DFT results

a near-interface V_O–H complex for SiO2 on Si0.5Ge0.5(001) pseudomorphically strained to Si (0.3 Å from interface 1 on the Si0.5Ge0.5 side) was studied in hybrid DFT (HSE06) (remark: one site in one model; not checked against measurements), where its Eb (>0 bound) vs. interstitial H at 8.4 Å in Si0.5Ge0.5, EF = E_VBM(Si0.5Ge0.5) equals 1.11 eV, its E_bind(H) w.r.t. H_i 8.4 Å into Si0.5Ge0.5, positive if bound, EF = E_midgap of Si0.5Ge0.5 equals 0.87 eV and its dissociation energy to interstitial H 8.4 Å inside the Si0.5Ge0.5, Fermi level at the bottom of the Si0.5Ge0.5 conduction band equals 0.85 eV.